## Ir [Fm-3m, No. 225], C_i diffusion
r²SCAN+rVV10 on rescaled r²SCAN geometries results
remark: the same calculation in r2SCAN missed its lab check on diffusivities
migration barrier for diffusion in three dimensions (without zero-point energy): 1.58 eV
migration barrier for diffusion in three dimensions (with zero-point energy from r2SCAN): 1.57 eV